First-principles data

Q: What does r2SCAN ΔSCF on r2SCAN+rVV10 geometries give for an N atom (in C4H12NSi; bonded to H, C and Si, and to Ti of the surface) of the adsorbed product of the step SiH2(NHtBu)2 → SiH2(NHtBu)* + NHtBu* on bare TiN(100) (coverage 0.86 per nm²) (remark: its lab check passed, but had no case like this; the program warned about the relaxation's electronic state; the product may have lower forms)?
A: The initial-state term of ΔEB(N 1s) relative to the substrate line is 1.16 eV.